GAM gives Ge substituting for Si in Sc3SiC (Pm-3m) (1 in 7) (remark: doubtful: it includes the strain energy of another functional's geometry) a substitution energy E_sub of -0.5 eV.
r2SCAN+D3(BJ) gives a sheet of PtOF2 (Pca21) (2 layers) an average electron effective mass of 1.85 mₑ.
r2SCAN+rVV10+SOC predicts that a silicon-for-arsenic substitution (Si_As) in Pd5ScAs (P4/mmm) (1 in 4) has a substitution energy E_sub of -0.8 eV.
DFT (LDA) predicts that a neutral gallium-on-tin antisite (Ga_Sn) (site 2 of 3) in Sn4GaMg3Sr2 (P-4m2) (30-atom cell, from the pure elements) (remark: doubtful: it includes the strain energy of another functional's geometry) has an energy of formation of 0.4 eV.
OFR2 predicts that a neutral platinum vacancy defect (Vac_Pt) in Pt3RhSb8 (R-3) (24-atom cell) has a DOS within ~0.4 eV of E_F of 0.422 states/eV per atom.
MS-B86bl gives the (100) facet of TlRbCsSb (Imm2) (9.2 Å film) a theoretical E_gap of 0.6 eV.
DFT-HSE06 gives the (10-10) facet of Bi2PtSr6 (P-62m) (7.6 Å film) a DOS within ~0.2 eV of E_F of 0.481 states/eV per atom.
DFT-PBEsol gives the (110) surface of RuNi4 (I4/m) (4.0 Å film) an electron work function of 4.7 eV.
OFR2 gives Ga2AlZn3Hf (C2/m) a DOS within ~0.4 eV of E_F of 0.292 states/eV per atom.
N12 gives the (010) facet of SnGeSeTe (Cc) (12.6 Å film) (remark: doubtful: it includes the strain energy of another functional's geometry) a surface energy of 0.1 J m⁻².
r2SCAN+rVV10 predicts that a gold-for-palladium substitution (Au_Pd) in Ni6Pd (I4/mmm) (1 in 5) (remark: doubtful: it includes the strain energy of another functional's geometry) has a substitution energy E_sub of 0.3 eV.
DFT-r2SCAN gives an indium-for-titanium substitution (In_Ti) in Cr3Si-type PtTi3 (1 in 24) a DOS within ~0.4 eV of E_F of 1.089 states/eV per atom.